Formula	Symmetry	System	Theory	Remark	Result
YMgFeCoGe2	P-4m2	double counting: fixed, bands: r2scan, kelvin: 600	r²SCAN+DMFT at 600 K with a fixed double counting, paramagnetic	-	charge gap of the paramagnetic DMFT solution 0.0 eV; largest long-lived local moment of the paramagnet along a single axis from dynamical mean-field theory 1.40 Bohr magnetons; largest unscreened (instantaneous) local moment along one axis within DMFT 2.18 Bohr magnetons
MgMnFeS3	P4/nmm	-	r²SCAN+rVV10	-	mean atomic volume 18 Å³ per atom
copper iron hafnium oxide (CuFeHf2O6)	Pc	-	r²SCAN+U	-	ΔH_f -2.8 eV atom⁻¹
Mg3Au2Al5	Cm	-	r2SCAN	-	mean atomic volume 18 Å³ per atom
copper palladium fluoride (CuPd2F6)	P2_1/c	-	r2SCAN	-	ρ 5.52 g/cm3; decomposition energy (negative if stable) 22 meV/atom; atomization energy per atom 3.46 eV atom⁻¹
LaBiSnS5	P2/m	-	r²SCAN+rVV10	-	theoretical energy gap 0.4 eV
strontium niobium oxide (Sr4Nb5O15)	C2/m	(20-1)-oriented surface	r2SCAN	-	E_surf 1.3 J/m2
platinum titanium telluride (PtTi2Te4)	P2_1/m	-	r²SCAN+rVV10	-	ρ 7.28 g/cm3; decomposition energy (negative if stable) 93 meV/atom; atomization energy per atom 4.42 eV atom⁻¹; electronic density of states at the Fermi level N(E_F) 0.43 per eV per atom
iridium oxide (Ir3O5)	C2/c	-	r2SCAN	the magnetic order is undecided	maximum local magnetic moment 0.11 Bohr magnetons; volume magnetization μ_0M 0.07 T; Fermi-level spin polarization magnitude 2 %; E(lowest non-FM order) − E(FM) 3 meV per magnetic atom
Li6Mn2O5F3	C2/m	-	r²SCAN+U	-	bulk modulus 109 GPa
cesium gallium telluride (CsGaTe2)	P6_3mc	-	r²SCANh	-	ΔH_f -0.8 eV atom⁻¹
intermetallic Mn4Rh2IrGa	I-4m2	(112)-oriented surface	r2SCAN	-	E_surf 1.9 J/m2